Simulation summary

NiPtMo (Imm2), -2% strain applied along the [001] axis
functional: GGA-PBEsol
volume per atom: 13.4 Å^3/atom

InScY₆N₈ (C2/m)
functional: GGA-PBEsol
a: 22.05 Å
cell parameter along the b axis: 3.391 Å
cell parameter along the c axis: 5.884 Å
calculated density: 6.103 g/cm3
average nearest-neighbour interatomic distance: 2.367 Å
conventional unit-cell parameter β: 95.39 degrees